B1 cadmium sulfide
functional: PET-OMat-S (machine-learned potential)
energy relative to the wurtzite structure: 136.7 meV/atom